First-principles data

[SevenNet-l3i5+D3(BJ) (machine-learned potential)] monoclinic WSSe (Pm), two-dimensional crystal, number of layers: 1: cleaving energy = 0.54 J/m²
[r2SCAN+D3(BJ)] alpha-Sb2Te3, two-dimensional crystal, thickness of 2 layers: valence band maximum below the vacuum level = 4.84 eV
[GGA-PBEsol] VMoGe4 (P21/m), (100) surface, 18.9 Å film: E_surf = 1.98 J/m²
[GGA-PBE] CuPt-ordered In0.5Ga0.5As (11-20) surface (R3m), 6.3 Å slab: calculated minimum direct band gap = 0.760 eV [measured: bulk In0.5Ga0.5As (alloy, F-43m): band gap 0.75 eV]